First-principles data

compound & space group & case & theory & remark & result \\
\hline
RuO2 & P42/mnm & P trapped at a vacancy of O, P next to 3 O, host Ru displaced off the lattice sites & RPBE on rescaled r2SCAN geometries & not checked against measurements; run without spin, though r2SCAN would give the crystal moments & ZPE-uncorrected E_bind(P_i–vacancy) with attraction taken as positive 1.65 eV; vacancy trap binding energy for the phosphorus interstitial (attraction positive, r2SCAN ZPVE included) 1.66 eV \\
moly disilicide (MoSi₂) & I4/mmm, no. 139 & V_Mo–P complex, 7 Si and 1 Mo around the phosphorus atom & PBEsol on rescaled r2SCAN geometries & not checked against measurements & ZPE-uncorrected E_bind(P_i–vacancy) with attraction taken as positive 3.97 eV; vacancy trap binding energy for the phosphorus interstitial (attraction positive, r2SCAN ZPVE included) 3.99 eV \\
cobalt metal (Co) & Fm-3m, no. 225 & P–vacancy complex, ferromagnetic phase, 12 Co in the first coordination shell of P & r2SCAN on rescaled RPBE geometries & not checked against measurements; this functional tends to overestimate metals' moments & ZPE-uncorrected E_bind(P_i–vacancy) with attraction taken as positive 4.54 eV; E_b(P–vacancy) for interstitial P (positive = attractive, incl. RPBE ZPE) 4.59 eV \\